Simulation summary

Within r²SCAN+rVV10 with HSE06 band edges, a tetragonal CoPt (100)/cubic PbTe (110) Schottky contact, coincidence cell 2 (remark: this method failed a lab check: a barrier's change between two metals on one substrate) is found to have a hole barrier of 0.580 eV.
a-HfO2 with a Zn3Sn overlayer was studied in r²SCAN with HSE06 band edges (remark: a learned potential made the glass; doubtful), where its hole barrier equals 3.89 eV.
Within r²SCAN with hybrid band edges, amorphous Si1O1.22N0.52 on 4H-SiC (remark: a learned potential made the glass) is found to have a hole barrier of 0.978 eV.
Within r²SCAN with HSE06 band edges, a-SiO2 with a NbW overlayer (remark: a learned potential made the glass; doubtful) is found to have a hole barrier of 5.43 eV.
a-ZrO2 with an AlGa overlayer was studied in r²SCAN with HSE06 band edges (remark: a learned potential made the glass; doubtful), where its hole barrier equals 4.16 eV.
a-ZrO2 with a Sc3Mn overlayer was studied in r²SCAN with HSE06 band edges (remark: a learned potential made the glass; doubtful), where its hole barrier equals 4.33 eV.
Within r²SCAN with hybrid band edges, GaN covered by a-Ga2Ge2O7 (remark: a learned potential made the glass) is found to have a hole barrier of 1.49 eV.
a-ZrO2 with a Ni3Fe overlayer was studied in r²SCAN with HSE06 band edges (remark: a learned potential made the glass; doubtful), where its hole barrier equals 3.53 eV.
a-ZrO2 with a RuTi overlayer was studied in r²SCAN with HSE06 band edges (remark: a learned potential made the glass; doubtful), where its hole barrier equals 4.02 eV.
Within r²SCAN with HSE06 band edges, a-HfO2 with a MgPt overlayer (remark: a learned potential made the glass; doubtful) is found to have a hole barrier of 4.08 eV.
an orthorhombic NbB (001)/monoclinic BiSe2 (10-1) Schottky contact was studied in r²SCAN+rVV10 with HSE06 band edges (remark: this method failed a lab check: a barrier's change between two metals on one substrate), where its hole barrier equals 0.590 eV.
a-HfSiO4 with a W3Co overlayer was studied in r²SCAN with HSE06 band edges (remark: a learned potential made the glass; doubtful), where its hole barrier equals 4.55 eV.